DFT-PBE predicts that SSe7Sn4 [#160] (remark: doubtful: it includes the strain energy of another functional's geometry) has a formation enthalpy of -0.3 eV per atom. MACE-MPA-0 (machine-learned potential) predicts that a sheet of HfTe2 [P-3m1] (1 layer) (remark: doubtful: it includes the strain energy of another functional's geometry) has a formation enthalpy of -0.8 eV per atom. DFT-PBE gives C5Si3 [#156] a formation enthalpy of 0.2 eV per atom. DFT-PBEsol gives PdPt2Ni12 [C2/m] (remark: doubtful: it includes the strain energy of another functional's geometry) a formation enthalpy of 0.1 eV per atom. DFT-PBE predicts that GaInMgO4 [#74] has a formation enthalpy of -2.0 eV per atom. rVV10 predicts that InN3ScY [#44] (remark: doubtful: it includes the strain energy of another functional's geometry) has a formation enthalpy of -1.2 eV per atom. PBE+D3(BJ) predicts that an atomically thin sheet of As4S3Se3 [#8] (1 ML) has a formation enthalpy of -0.1 eV per atom. PET-MAD-S 1.6 (machine-learned potential) predicts that Hf4S5Se2Te [Cm] has a formation enthalpy of -1.6 eV per atom.